We ran r2SCAN on YAl2N3 (Imm2) and found that its average volume per atom is 12.6 Å³/atom.

We ran HISS on W2Ti3 (R-3m, #166) and found that its average volume per atom is 16.3 Å³/atom.

We ran PBEsol on AlHfZrC (P-3m1, #164) (at the lattice parameters of ZrNbAlC) and found that its mean density of states in a window of roughly ±0.2 eV centred on EF is 0.352 states/eV per atom.

When LiTlRuH6 (P312) is calculated with r2SCAN, the average volume per atom is 10.6 Å³/atom.

When B5N3PAs (Imm2) (+2.25% shear strain between [001] and [100]) is calculated with PET-OMAD-S (machine-learned potential), the total energy per atom referenced to zero strain is 2.827 meV per atom and the shear stress is 4.920 GPa.

When AlGaInP3 (P3m1, #156) ((0001) plane strained biaxially by +1%) is calculated with PET-OMAD-S (machine-learned potential), the total energy per atom referenced to zero strain is 2.057 meV per atom and the average in-plane normal stress (+ tensile, − compressive) is 1.506 GPa.

We ran WC on LaCaNaCl6 (P3, #143) and found that its average volume per atom is 23.0 Å³/atom.

We ran MACE-MPA-0 (machine-learned potential) on Al5Rh2Ru3 (P2/m, #10) (remark: without LO-TO splitting) and found that its highest-frequency Γ mode without LO–TO splitting is 335 cm-1.